{"compound": "alpha-gallium mononitride", "system": "Re atom occupying a Ga lattice site, charge +4, atom: Ga with 4 N at 1.90 to 2.14 Å, 3.3 Å from the defect", "method": "r2SCAN", "net Bader charge on Ga in the ground state [e]": 1.62, "defect-induced change in the Bader charge on gallium [e]": 0.01}